Crystal	Symmetry	System	Method	Remark	Result
Nb2GeAs	P63/mmc	-	MACE-MPA-0 (machine-learned potential)	doubtful: it relaxed to a cell whose proportions differ from the given one's by over 8%	formation energy -0.4 eV/atom
trigonal Te	P3121	+0.75% biaxial strain in the (0001) plane	PBE+D3(BJ)	-	lowest optical phonon at the zone centre (negative if imaginary) 82.87 cm⁻¹